Computed values

| compound | symmetry | case | functional | remark | result |
|---|---|---|---|---|---|
| cubic Ta3As | Pm-3n, cubic | lattice fixed to that of V3As | HSE06 | doubtful | density of states within about 0.2 eV of the Fermi level 0.238 states/eV per atom |
| trigonal Ti5VC3 | P31m, trigonal | - | PBEsol | doubtful: the cell is unstable against strain in DFT | elastic constant C11 343.7 GPa; elastic constant C12 46.64 GPa; elastic constant C13 55.91 GPa; elastic constant C33 276.7 GPa; elastic constant C44 -5.03 GPa |
| CaMnF6 | R-3 | - | optB88-vdW+U+SOC | - | magnetic moment 0.37 μB per atom |
| orthorhombic Cu2HgPbSe2Te2 | Fmm2, orthorhombic | - | LDA | - | density of states within about 0.2 eV of the Fermi level 0.245 states/eV per atom |
| CaMg2In2N4 | Cm | - | PBEsol | - | volume 14.3 Å³ per atom |
| rhombohedral SrBi2SnO6 | R3, rhombohedral | - | r²SCAN | - | calculated band gap 3.38 eV |
| rhombohedral ordered Sb0.5As0.5Bi3 | R3m, rhombohedral | - | r²SCAN | - | density 8.646 g/cm³; mean distance to the nearest neighbour 2.894 Å; lattice constant a 8.860 Å; lattice constant c 12.29 Å; mean distance from the Bi site to its first shell of neighbours 3.000 Å |
| hexagonal diniobium nitride | P63/mmc, hexagonal | - | HSE12s+SOC | - | volume 13.3 Å³ per atom |
| tetragonal NbVAu2 | P4/mmm, tetragonal | - | HSE06 | without LO-TO splitting | highest zone-center phonon 196 cm⁻¹ |
| cubic beryllium telluride | F-43m, cubic | biaxially strained by +2.4% in the (110) plane | WC | - | energy relative to the unstrained cell 10.21 meV/atom; mean in-plane stress, positive in tension 3.047 GPa |
| monoclinic ordered Zn0.25Cd0.75S0.25Se0.5Te0.25 | Cm, monoclinic | +1% uniaxial strain parallel to [010] | HSE06 | - | longest distance from Te to its first shell of neighbours 2.819 Å; mean transverse strain -0.324 % |
| monoclinic Ag2HgSiS2Se2 | C2, monoclinic | - | PBEsol | without LO-TO splitting | highest zone-center phonon 490 cm⁻¹ |
| cubic Ba2RuZnO6 | Fm-3m, cubic | +1% uniaxial strain parallel to [111] | PBEsol | not the ground state | lowest optical phonon at the zone centre (negative if imaginary) 111.3 cm⁻¹ |
| hexagonal Mg3AlB8 | P6/mmm, hexagonal | - | r²SCAN | - | lattice constant a 3.052 Å; lattice constant c 13.71 Å; density 2.799 g/cm³; mean distance to the nearest neighbour 1.989 Å |
| monoclinic Cs2SrZn2S4 | C2/m, monoclinic | - | revTPSS | doubtful: it includes the strain energy of another functional's geometry | formation energy -1.28 eV per atom |
| CdGaSbSe | R3m | -3% biaxial strain in the (0001) plane, other dimensions held | r²SCAN0 | - | calculated band gap 1.84 eV |